DFT results

Formula  Symmetry  Functional  Remark  Result
SrAlNbO$_{5}$  C2/c  PBEsol  -  average volume per atom 13.2 Å^3/atom
LaAuO  R$\bar{3}$m  PBEsol  without LO-TO splitting  highest optical phonon frequency at Γ 372 cm^-1